1. GaAl3As4 (P-43m), 2p3/2 core orbital of aluminum: HSE06 binding energy with respect to the top of the valence band 72.68 eV
2. YCuS2 (Pnma), 2p core orbital of copper, reference: copper, in space group 225: r²SCAN binding energy with respect to the top of the valence band 932.27 eV, XPS binding energy shift -0.43 eV, initial-state contribution to the core-level shift -1.44 eV, relaxation contribution to the binding energy shift 1.01 eV